{"compound": "rhombohedral AlInN2", "space_group": "R3m", "system": "+3% biaxial strain in the (10-10) plane", "method": "PBEsol on HSE06 bands + spin-orbit coupling", "isotropically averaged electron mobility μ_e at 300 K [cm²/(V s)]": 1364, "mean mobility of electrons parallel to the strained plane at T = 300 K [cm²/(V s)]": 1441, "out-of-plane electron mobility at 300 K under in-plane strain [cm²/(V s)]": 1209, "isotropically averaged hole mobility (T = 300 K) [cm²/(V s)]": 73.06, "hole mobility at 300 K averaged over directions in the strained plane [cm²/(V s)]": 26.42, "mobility of holes along the normal to the strained plane at T = 300 K [cm²/(V s)]": 166.3}
{"compound": "triclinic CdMg5S2Se2Te2", "space_group": "P1", "method": "HSE", "formation energy per atom [eV atom⁻¹]": -1.2}
{"compound": "orthorhombic Al3AsBi3In", "space_group": "Amm2", "method": "PBEsol+SOC", "formation energy per atom [eV atom⁻¹]": 0.0}
{"compound": "LiIn2SbS2", "space_group": "I-4m2", "system": "on the lattice of LiIn2AsS2", "method": "HSE", "calculated band gap E_g [eV]": 0.7}